| crystal | space group | method | energy separation between the two highest valence bands [eV] |
|---|---|---|---|
| C30H39N3O7 | P1 | r2SCAN+rVV10 | 0.16 |
| HfNCl | R-3m | r2SCAN+rVV10 | 1.43 |
| RbTbSnBr6 | P312 | r2SCAN+rVV10 | 1.10 |
| Rb6ZnBr8 | R-3, rhombohedral | r2SCAN+rVV10 | 0.00 |